{"formula": "Co3NiIn12", "sg": "Amm2", "xc": "DFT (PBEsol)", "volume [Å³/atom]": 20.2}
{"formula": "HfTiGaC", "sg": "P-3m1", "case": "Si substituting for C (next to 6 Ti), 1 in 8", "xc": "HSE06 hybrid DFT", "remark": "doubtful: it includes the strain energy of another functional's geometry", "substitution energy [eV]": 2.77}
{"formula": "Ba4Ga3Ge", "sg": "Pmm2", "case": "neutral Ba vacancy (next to 8 Ba, 5 Ga and 2 Ge), 32-atom cell", "xc": "r2SCAN meta-GGA", "mean outward shift of the defect site's first shell of neighbours [Å]": 0.007, "largest shift of a host atom [Å]": 0.384}
{"formula": "Fe₄RuTi₅", "sg": "P4/mmm", "xc": "DFT (PBEsol)", "elastic constant C33 [GPa]": 419.6, "elastic constant C44 [GPa]": 77.44, "Poisson's ratio (Hill average)": 0.293, "longitudinal speed of sound in a polycrystal [km/s]": 6.937, "transverse speed of sound in a polycrystal [km/s]": 3.752, "elastic Debye temperature [K]": 533.4}
{"formula": "PdTe₅ (100) surface", "sg": "P2/m", "case": "15.3 Å slab", "xc": "PET-OMat-S (machine-learned potential)", "surface energy [J/m2]": 0.20}
{"formula": "ordered NbAs₀.₅P₀.₅", "sg": "Imm2", "xc": "DFT (PBEsol)", "volume [Å³/atom]": 16.3}
{"formula": "CdGaGeInN₄", "sg": "I4̄", "xc": "DFT (PBEsol)", "computed band gap [eV]": 0.59}
{"formula": "Mg₂ZnZr₂ (101) surface", "sg": "I4/mmm", "case": "9.3 Å slab", "xc": "r2SCAN meta-GGA", "surface energy [J/m2]": 1.65}
{"formula": "LaAuZnAs2", "sg": "P3m1", "xc": "rev-vdW-DF2", "density of states within about 0.2 eV of the Fermi level [states/eV per atom]": 0.069}
{"formula": "ordered Ga₀.₆₂₅Al₀.₃₇₅Sb", "sg": "Cm", "case": "neutral Sb-on-Ga antisite (site 3 of 5), 48-site supercell, all Δμ = 0 relative to the elemental phases", "xc": "HSE06 hybrid DFT", "remark": "doubtful: it includes the strain energy of another functional's geometry", "formation energy [eV]": 2.17}
{"formula": "Al₅W", "sg": "P6₃22", "case": "substitutional Cu on the W site, substituted fraction x = 1/6", "xc": "HSE12s", "density of states within about 0.4 eV of the Fermi level [states/eV per atom]": 0.232}
{"formula": "Cd₄FeOSe₄ (100) surface", "sg": "I4̄", "case": "18.1 Å slab", "xc": "r2SCAN+rVV10", "magnetic moment [μB/atom]": 0.40}